Computed values

We ran r²SCAN+rVV10 on InSe (I4/mmm) and found that its density is 6.54 g/cm³, its energy above competing phases is 39 meV/atom, its cohesive energy is 3.29 eV/atom and its states at Fermi level is 0.05 per eV per atom. When InSe (phase not stated) is measured, the density is 5.55 g/cm³.